Calculated properties

gaseous Ge(OMe)3 (name: trimethoxogermanium) was studied in binary-encounter-Bethe (BEB) theory on Hartree-Fock orbitals with an ωB97M-V threshold (remark: this method missed its lab check), where its maximum total EI cross section equals 15.4 Å².
gaseous GaMe3(CO) (name: carbonyltrimethylgallium) was studied in binary-encounter-Bethe (BEB) theory on G0W0 levels//ωB97X-D3(BJ) (remark: this method missed its lab check), where its maximum total EI cross section equals 16.1 Å².
Within binary-encounter-Bethe (BEB) theory on G0W0 levels//ωB97X-D3(BJ), gaseous In(NH2)(NHtBu)2 (name: amidobis(tert-butylamido)indium) (remark: this method missed its lab check) is found to have a maximum total EI cross section of 36.5 Å².
Within binary-encounter-Bethe (BEB) theory on G0W0 levels//ωB97X-D3(BJ), gaseous Si(SiMe3)F3 (name: trifluoro(trimethylsilyl)silane) (remark: this method missed its lab check) is found to have a maximum total EI cross section of 17.9 Å².